Calculated properties

| Formula | Symmetry | Method | Fröhlich parameter max(αe, αh) with r²SCAN phonons |
|---|---|---|---|
| scandium orthoaluminate perovskite | - | r²SCAN's bands and phonons, by Fröhlich's formula | 5.1 |
| Rb1 S3 Sb1 | P21, no. 4 | r²SCAN's bands and phonons, by Fröhlich's formula | 2.0 |